First-principles data

At the r2SCAN level, the Cd3Hg2STe4(11-20) surface in R3m, no. 160 (film 9.0 angstroms in thickness) shows a surface energy per unit area of 0.19 J/m2.

According to HSE06, the CeRuSn(010) surface in C2/m, no. 12 (film 9.5 angstroms in thickness) (remark: doubtful: it includes the strain energy of another functional's geometry) has a surface energy per unit area of 1.20 J/m2.

According to HSE06, the Ca4BiTe2Br(100) surface in I4/mmm, no. 139 (film 12.5 angstroms in thickness) has a surface energy per unit area of 0.32 J/m2.

At the vdW-DF-cx level, the BaTiF6(11-20) surface in R-3m, no. 166 (film 11.1 angstroms in thickness) (remark: doubtful: it includes the strain energy of another functional's geometry) shows a surface energy per unit area of 0.39 J/m2.

According to r2SCAN, the (010) surface of Sc6As5Se in C2/m (17.2 Å film) has a surface energy per unit area of 1.57 J/m2.

According to vdW-DF, the Ba6Mg2In(001) surface in Fmmm, no. 69 (film 9.1 angstroms in thickness) (remark: doubtful: it includes the strain energy of another functional's geometry) has a surface energy per unit area of 0.50 J/m2.

According to HSE06, the Co3Sn4(10-11) surface in R-3m, no. 166 (film 10.3 angstroms in thickness) (remark: doubtful: it includes the strain energy of another functional's geometry) has a surface energy per unit area of 1.25 J/m2.

At the PBEsol level, the Zr4NiGa(101) surface in P4/mcc, no. 124 (film 8.2 angstroms in thickness) shows a surface energy per unit area of 1.84 J/m2.

At the r2SCAN level, the (010) surface of In2Al3P4Sb in Cm (8.2 Å film) shows a surface energy per unit area of 0.74 J/m2.

At the LDA level, the IrIn2(100) surface in I4/mcm, no. 140 (film 12.8 angstroms in thickness) (remark: doubtful: it includes the strain energy of another functional's geometry) shows a surface energy per unit area of 1.48 J/m2.

At the optPBE-vdW level, the Ag7Cu3(110) surface in P4mm, no. 99 (film 6.0 angstroms in thickness) (remark: doubtful: it includes the strain energy of another functional's geometry) shows a surface energy per unit area of 1.04 J/m2.

According to r2SCAN, the Cu8Si(110) surface in I4/mmm, no. 139 (film 16.0 angstroms in thickness) has a surface energy per unit area of 1.76 J/m2.

According to PET-OMat-S (machine-learned potential), the CoAg3Cu2(11-20) surface in P3m1, no. 156 (film 6.8 angstroms in thickness) has a surface energy per unit area of 1.01 J/m2.

According to PBEsol, the NiCu8Ga6(10-11) surface in R-3, no. 148 (film 11.0 angstroms in thickness) has a surface energy per unit area of 1.29 J/m2.

According to SevenNet-0 (machine-learned potential), the LiBa2RuO6(110) surface in Fm-3m, no. 225 (film 5.6 angstroms in thickness) has a surface energy per unit area of 0.53 J/m2.

According to PET-OMAD-S (machine-learned potential), the Be4B(100) surface in P4/nmm, no. 129 (film 6.7 angstroms in thickness) has a surface energy per unit area of 2.02 J/m2.

According to HISS, the Lu2Zr2O7(110) surface in C2/m, no. 12 (film 10.9 angstroms in thickness) (remark: doubtful: it includes the strain energy of another functional's geometry) has a surface energy per unit area of 1.31 J/m2.

According to PET-OMat-S (machine-learned potential), the CePdP(11-20) surface in P63/mmc, no. 194 (film 8.3 angstroms in thickness) has a surface energy per unit area of 1.12 J/m2.

At the PBEsol level, the (110) surface of ScAg8Zn2 in C2/m (4.0 Å film) shows a surface energy per unit area of 1.29 J/m2.

According to optB88-vdW, the VWRu(100) surface in P4/nmm, no. 129 (film 7.6 angstroms in thickness) (remark: doubtful: it includes the strain energy of another functional's geometry) has a surface energy per unit area of 3.28 J/m2.

At the EAM (force field) level, the TiAl6(100) surface in C2/m, no. 12 (film 14.2 angstroms in thickness) shows a surface energy per unit area of 0.88 J/m2.

According to HSE06, the InHBr(001) surface in C2/m, no. 12 (film 4.5 angstroms in thickness) (remark: doubtful: it includes the strain energy of another functional's geometry) has a surface energy per unit area of 0.04 J/m2.

According to r²SCAN+SOC, the HfZn8(110) surface in I4/mmm, no. 139 (film 11.7 angstroms in thickness) has a surface energy per unit area of 1.13 J/m2.

At the PBEsol level, the (110) surface of CrCo2Ge in Fm-3m (8.0 Å film) shows a surface energy per unit area of 2.18 J/m2.

According to r²SCAN+rVV10, the CsLi2BiBr6(11-20) surface in R-3, no. 148 (film 10.4 angstroms in thickness) has a surface energy per unit area of 0.24 J/m2.

At the r2SCAN level, the (10-10) surface of Ni5Si in P-62m (11.0 Å film) shows a surface energy per unit area of 2.62 J/m2.

At the EAM (force field) level, the MoPd2(100) surface in Cmcm, no. 63 (film 8.2 angstroms in thickness) shows a surface energy per unit area of 1.49 J/m2.

According to PBEsol, the Ti2NbAl3(010) surface in Cmmm, no. 65 (film 11.9 angstroms in thickness) has a surface energy per unit area of 1.79 J/m2.

At the PET-OMat-S (machine-learned potential) level, the TiCoGe2(100) surface in P4/nmm, no. 129 (film 7.4 angstroms in thickness) shows a surface energy per unit area of 1.58 J/m2.

At the LDA level, the Y2Zr2O7(010) surface in C2/m, no. 12 (film 4.7 angstroms in thickness) (remark: doubtful: it includes the strain energy of another functional's geometry) shows a surface energy per unit area of 1.45 J/m2.

According to LDA, the Hf2ZrNbN3(11-20) surface in R3m, no. 160 (film 4.8 angstroms in thickness) (remark: doubtful: it includes the strain energy of another functional's geometry) has a surface energy per unit area of 2.69 J/m2.

At the PBEsol level, the Y5HfN6(010) surface in C2/m, no. 12 (film 15.2 angstroms in thickness) shows a surface energy per unit area of 2.23 J/m2.